DFT results

With r²SCAN, we obtain for Pd2AlGa (P4/mmm) (remark: doubtful) a formation energy referenced to the Pm-3m phases of PdAl and PdGa of 5.618 meV/atom.